compound	symmetry	case	functional	remark	result
SrLaFeSnO6	Pc	Zn substituting for Fe, 1 in 4	PBEsol	not the ground state	substitution energy 0.01 eV
Cu4In2Al2S6TeSe	P1	-	PBEsol	-	electron effective mass m* 0.12 mₑ
potassium platinum hydride K₃PtH₅	No. 127	Au substituting for Pt, 1 in every 4 substituted	LDA	-	total spin moment per cell 0.950 μ_B; maximum spin magnetic moment on a single atom 0.068 μ_B
NiHfP2	P4/nmm	Au substituting for Ni, 1 in 8	LDA	doubtful: it includes the strain energy of another functional's geometry	substitution energy 2.49 eV
kyanite (Al2SiO5)	P-1	Mg substituting for Al (site 2 of 4), 1 in 8	SCAN	doubtful: it includes the strain energy of another functional's geometry	substitution energy 3.71 eV
Ca3Au4Zn2In2	P-3m1	neutral In-on-Au antisite (8-fold site), 33-atom cell	r2SCAN	-	average displacement of first-nearest-neighbor atoms away from the defect site 0.107 angstrom; largest atomic shift in the host crystal 0.206 angstrom
Ag1 Co1 Cu1 Ni3 Sn2	No. 6	-	WC	-	theoretical bandgap energy 0.00 eV
uranium vanadium oxide UV₂O₆	No. 162	neutral O vacancy, simulation box of 27 atoms	PBEsol+U	doubtful	near-Fermi-level density of states (DOS, window half-width ≈ 0.4 eV) 0.472 states/eV per atom; spin polarization near the Fermi level 88.52 %